Q: What does HISS give for a (10-10)-oriented ZrTa<sub>2</sub> surface (space group P6<sub>3</sub>/mmc) (t<sub>film</sub> = 9.6 Å)?
A: The density of states within about 0.2 eV of the Fermi level is 0.969 states/eV per atom.

Q: What does r2SCAN meta-GGA give for Ta<sub>Mg</sub><sup>0</sup> in Mg<sub>3</sub>TiTa<sub>3</sub>N<sub>8</sub> (space group R-3m) (supercell of 30 atoms) (remark: doubtful: the average over energy may be far from the value at the Fermi level itself, and can even change the other way)?
A: The density of states within about 0.4 eV of the Fermi level is 0.209 states/eV per atom.

Q: What does optB86b-vdW give for S<sub>Se</sub> in Ge<sub>3</sub>SeTe<sub>2</sub> (space group P3m1) (sublattice concentration 1/4) (remark: doubtful: it includes the strain energy of another functional's geometry)?
A: The substitution energy is -0.12 eV.

Task: estimate the rMS-RPBEl result for Cu<sub>2</sub>GeSe<sub>3</sub> (space group P31m).
Answer: density of states within about 0.4 eV of the Fermi level 0.449 states/eV per atom

Q: What does HSE06 hybrid DFT give for a neutral Ru vacancy in Ta3WRu2 (space group P4/mmm) (24-atom cell, from the pure elements) (remark: doubtful: it includes the strain energy of another functional's geometry)?
A: The defect formation energy is 2.38 eV.

Task: estimate the HSE12s result for a (010)-oriented BeZnS<sub>2</sub> surface (space group Pmn2<sub>1</sub>) (t<sub>film</sub> = 14.5 Å).
Answer: electron affinity 2.78 eV

Task: estimate the rVV10+SOC result for a (001)-oriented alpha-UB<sub>2</sub>C surface (t<sub>film</sub> = 12.2 Å).
Answer: work function 4.63 eV

Task: estimate the HSE06 hybrid DFT result for a (10-11)-oriented RuRh<sub>4</sub> surface (space group R-3m) (t<sub>film</sub> = 9.2 Å).
Answer: work function 4.80 eV

Task: estimate the DFT (PBEsol) result for the (010) surface of Sc2Pt4AlGe (space group Amm2) (3.5 Å film) (remark: doubtful).
Answer: density of states within about 0.2 eV of the Fermi level 0.561 states/eV per atom

Task: estimate the LAK result for GaMgBi<sub>2</sub> (space group P4/mmm) (remark: doubtful).
Answer: density of states within about 0.4 eV of the Fermi level 0.438 states/eV per atom

Task: estimate the rev-vdW-DF2 result for a (100)-oriented ZrCuSi<sub>2</sub> surface (space group P4/nmm) (t<sub>film</sub> = 5.5 Å) (remark: doubtful: it includes the strain energy of another functional's geometry).
Answer: surface energy 2.14 J/m2

Task: estimate the DFT (PBEsol) result for a (100)-oriented Hf<sub>4</sub>AlP surface (space group I422) (t<sub>film</sub> = 13.1 Å).
Answer: surface energy 2.51 J/m2

Task: estimate the HISS result for Ag3AsS4 (space group Pmn21).
Answer: calculated band gap 2.17 eV

Task: estimate the SCAN+rVV10 result for a (110)-oriented KO surface (space group Cmce) (t<sub>film</sub> = 7.2 Å) (remark: doubtful: it includes the strain energy of another functional's geometry).
Answer: surface energy 0.49 J/m2

Task: estimate the DFT (PBEsol) result for BaSi<sub>2</sub> (space group C2/m).
Answer: energy of formation -0.38 eV/atom
In experiments on BaSi2 (Pnma), the formation enthalpy is -36.6 kcal/mol (298 K).

Task: estimate the HSE06+D3(BJ) result for a Sb substitutional on Se in Ta3ReS6Se2 (space group No. 8) (1-in-4 replacement).
Answer: substitution energy 1.92 eV